Computed values

Task: estimate the PBE+rVV10L result for Ru3Ge in Pm-3m, No. 221 (remark: doubtful).
Answer: largest atomic spin magnetic moment 0.171 Bohr magnetons

Task: estimate the PBE result for perovskite GdScO3 ((001) plane strained biaxially by +1%).
Answer: largest atomic spin magnetic moment 6.777 Bohr magnetons, ΔE vs. the undeformed cell 2.016 meV atom⁻¹ and average in-plane stress (σxx + σyy)/2 (tensile > 0) 2.746 GPa

Q: What does PBE+D3 give for CdSn3Cu2O6 in P4mm, No. 99 ((001) plane strained biaxially by -1.5%) (remark: doubtful)?
A: The largest atomic spin magnetic moment is 0.000 Bohr magnetons.

Task: estimate the PBEsol+U result for CoTa2O6 in C2/m, No. 12 ((001) plane strained biaxially by -2.4%).
Answer: largest atomic spin magnetic moment 2.723 Bohr magnetons

Q: What does r2SCAN give for Rb2MnS2 in Ibam, No. 72 (remark: not the ground state)?
A: The largest atomic spin magnetic moment is 4.220 Bohr magnetons.

Q: What does vdW-DF-cx give for CuInF4 in R-3m, No. 166?
A: The largest atomic spin magnetic moment is 0.141 Bohr magnetons.

Task: estimate the PBE+U result for CoNi3O6 in Pm, No. 6.
Answer: largest atomic spin magnetic moment 2.140 Bohr magnetons

Task: estimate the PBE+U result for Pb4Fe6O13 in Fmm2, No. 42.
Answer: largest atomic spin magnetic moment 4.190 Bohr magnetons

Q: What does PBE give for Lu4FeIn6Ga6 in Im-3m, No. 229?
A: The largest atomic spin magnetic moment is 1.470 Bohr magnetons.

Q: What does PBE give for Na2ReCl6 in Fm-3m, No. 225?
A: The largest atomic spin magnetic moment is 2.478 Bohr magnetons.

Q: What does PBE+U give for Cs2NaMnF6 in C2/m, No. 12?
A: The largest atomic spin magnetic moment is 3.820 Bohr magnetons.

Task: estimate the PBE result for YReMn11 in Imm2, No. 44.
Answer: largest atomic spin magnetic moment 2.190 Bohr magnetons